Simulation summary

Within PBEsol, Pb substituting for In (site 4 of 4) in In2GaP2As (P3m1) (1 in 12) (remark: doubtful) is found to have a substitution energy E_sub of 1.42 eV.
Within rev-vdW-DF2, the point defect Mn_Li in LiOH (P4/nmm) (1 out of 16) is found to have a substitution energy E_sub of 4.04 eV.
The point defect Al_Si in WGeSi (I4mm) (1 out of 9) was studied in PBEsol, where its substitution energy E_sub equals 0.05 eV.
The point defect Pb_In in 3R-InAgO2 (1 out of 7) was studied in PBEsol, where its substitution energy E_sub equals 1.97 eV.